Computed values

- gas-phase dissociative ionization e⁻ + Hf(allyl)(NMe2)3 → Hf(NMe2)3 + allyl⁺ + 2 e⁻: PBE0-D3(BJ)//ωB97X-D3(BJ) (remark: not checked against measurements) thermochemical threshold energy at 0 K 11.05 eV
- gas-phase dissociative electron attachment e⁻ + Pt(MeCp)Me2(NH2) → PtMe2(NH2)⁻ + MeCp: PBE0-D3(BJ)//ωB97X-D3(BJ) (remark: not checked against measurements) thermochemical threshold energy at 0 K 0.58 eV
- the gas-phase ion-pair formation e⁻ + P(SMe)3 → P(SMe)2⁺ + SMe⁻ + e⁻: ωB97M-V//ωB97X-D3(BJ) (remark: not checked against measurements) thermochemical threshold energy at 0 K 7.51 eV
- the gas-phase dissociative ionization e⁻ + Sn(Me-amd)2 → Sn(Me-amd) + Me-amd⁺ (rearranged) + 2 e⁻, Me-amd: N,N'-dimethylacetamidinato: r2SCAN-D4//ωB97X-D3(BJ) (remark: not checked against measurements) thermochemical threshold energy at 0 K 11.17 eV